{"formula": "Mn4Si3", "sg": "I222", "xc": "r2SCAN", "total magnetic moment per atom [μB per atom]": 1.54}
{"formula": "tetragonal MoCo", "sg": "P4/mmm", "case": "double counting: fixed, bands: r2scan, kelvin: 600", "xc": "r2SCAN+DMFT at 600 K with a fixed double counting, paramagnetic", "paramagnetic DMFT band gap [eV]": 0.0, "m*/m_band (DMFT)": 1.30, "DMFT Sommerfeld coefficient per mole of formula units [mJ/(mol K²)]": 3.4, "largest screened local moment along one axis from paramagnetic DMFT [μ_B]": 0.17, "maximum root-mean-square z component of the instantaneous local moment in DMFT [μ_B]": 1.75}